Simulation summary

Q: What does DFT-HSE06 give for O4 Sn1 Zr1 [I4₁/a, tetragonal] (remark: doubtful: it includes the strain energy of another functional's geometry)?
A: The excess enthalpy over a mechanical mixture of P42/nmc ZrO₂ and P42/nmc SnO₂ is -24.14 meV per atom.

Task: estimate the DFT (LDA) result for O8 Sn3 Zr1 [I4̄2m, tetragonal] (remark: doubtful: it includes the strain energy of another functional's geometry).
Answer: excess enthalpy over a mechanical mixture of P42/nmc ZrO₂ and P42/nmc SnO₂ -5.131 meV per atom